First-principles data

compound; system; method; remark; result
α-cristobalite SiO2(101) with a surface NH2 density of 4.9 nm⁻²; reaction N-H* + InMe3 → N-InMe2* + CH4 (first ligand exchange), simulation box cross-sectional area: 1.63 nm2; HSE06-D3(BJ)//r²SCAN+rVV10 with a ωB97M-V cluster correction; "r2SCAN+rVV10 missed its lab check on barriers; the surface is metastable, as it has a lower form"; "activation barrier (from the adsorbed state) 1.52 eV; transition-state energy (relative to the separated reactants) 0.34 eV; reverse barrier (from the adsorbed products) 1.72 eV"
Si(001)-(2×1):H at an in-plane strain of −3.0%; "reaction Si2H6(g) + H* → SiH3* + SiH4(g) (exchange with a surface group; the molecule's Si atom gives one of its own H atoms to the leaving group, and takes the surface's) at a surface Si atom, slab model with a 2.22 nm² lateral cell"; ωB97M-V//r²SCAN+rVV10 with a CCSD(T) cluster correction; not checked against measurements; "activation barrier (from the adsorbed state) 1.98 eV; transition-state energy (relative to the separated reactants) 1.56 eV; reverse barrier (from the adsorbed products) 2.08 eV; overall barrier (largest rise from any state to a later one, desorption included) 1.98 eV"
otherwise H-covered Si(001)-2×1; "reaction PH3(g) → PH2* + H* (dissociative adsorption; PH2 goes to the Si atom and H to the Ge atom) at the two atoms of one dimer (bare Si and bare Ge), 2.36 nm² cell"; ωB97M-V//r²SCAN+rVV10; r2SCAN+rVV10 missed its lab check on barriers; "activation barrier (from the adsorbed state) 0.99 eV; transition-state energy (relative to the separated reactants) -0.17 eV; reverse barrier 2.04 eV"
amorphous Al2O3; reaction Al-O + NH3 → Al-NH2 + H-O of one molecule with one Al-O bond, at one 1.83 Å bond picked for a low transition state, with the attacked Al bonded to 5 O, and the leaving O to 3 Al at angles of 118° and 148° to the bond; r²SCAN+rVV10; "barely checked against measurements; a learned potential made the glass; other bonds change too; probably about 0.2 eV too low, to judge by coupled cluster on molecules; the search is unsure in glasses with a metal"; activation barrier (from the molecule's lowest state beside the bond) 0.80 eV
H-covered Si(001)-2×1, with one C atom just under the site; "reaction SiH4(g) + H* → SiH3* + H2(g) (exchange with a surface group; the molecule's Si atom gives one of its own H atoms to the leaving group, and takes the surface's) at a surface Si atom, 2.36 nm² cell"; ωB97M-V//r²SCAN+rVV10; not checked against measurements; "activation barrier (from the adsorbed state) 2.52 eV; transition-state energy (relative to the separated reactants) 2.24 eV; reverse barrier (from the adsorbed products) 2.36 eV; overall barrier (largest rise from any state to a later one, desorption included) 2.52 eV"
amorphous HfO2 with a surface OH concentration of 6.7 per nm²; reaction O-H* + AlMe2(OiPr) → O-AlMe(OiPr)* + CH4 (first ligand exchange), slab model with a 1.19 nm² lateral cell; r²SCAN+rVV10; "this method missed its lab check on barriers; one patch of a glass that a learned potential made"; "activation barrier (from the adsorbed state) 0.73 eV; transition-state energy (relative to the separated reactants) -1.82 eV; reverse barrier (from the adsorbed products) 1.72 eV"
β-Si3N4(0001) with 6.0 OH and 6.0 NH per nm²; reaction O-H* + Hf(OtBu)4 → O-Hf(OtBu)3* + tBuOH (Hf(OtBu)4 = tetrakis(tert-butoxo)hafnium), 1.50 nm² cell; HSE06-D3(BJ)//r²SCAN+rVV10; "r2SCAN+rVV10 missed its lab check on barriers; the slab has a lower form"; "activation barrier (from the adsorbed state) 0.42 eV; transition-state energy (relative to the separated reactants) -0.66 eV"
Ge(001)-(2×1):H at an in-plane strain of −1.5%; reaction H* + H* → H2(g) (recombinative desorption) with one atom from each of two neighbouring top atoms that aren't dimerised (GeH-H and GeH-H), slab model with a 2.48 nm² lateral cell; HSE06-D3(BJ)//r²SCAN+rVV10; "r2SCAN+rVV10 missed its lab check on barriers; a lower path may exist"; "activation barrier 2.14 eV; reverse barrier (from an intermediate) 2.20 eV"
GaAs(001)-β2(2×4), clean; reaction SiH4(g) → SiH3* + H* (dissociative adsorption) at the two atoms of one dimer (bare As and bare As), top-dimer site, 2.55 nm² simulation cell; ωB97M-V//r²SCAN+rVV10; "r2SCAN+rVV10 missed its lab check on barriers; a lower path may exist"; "activation barrier (from the adsorbed state) 2.54 eV; transition-state energy (relative to the separated reactants) 2.13 eV; reverse barrier 1.66 eV; overall barrier (largest rise from any state to a later one) 2.54 eV"
clean (0001) surface of ruthenium; "reaction Mo(NMe2)4 → C8H23MoN4* + H* (by C-H scission; Mo(NMe2)4 = tetrakis(dimethylamido)molybdenum), 1.01 nm² of surface per supercell"; r²SCAN+rVV10; "this method missed its lab check on barriers; crowded by its periodic images"; "activation barrier (from the adsorbed state) 0.33 eV; transition-state energy (relative to the separated reactants) -4.08 eV"